Computed values

Task: estimate the r²SCAN+rVV10 result for an N vacancy near the interface of h-BN on monolayer MoS2 (1.8 Å into the h-BN from interface 1) (remark: one site in one model; shallow levels aren't counted; includes a wider rearrangement of the stack).
Answer: stable charge state across the band gap of monolayer MoS$_2$ 1 e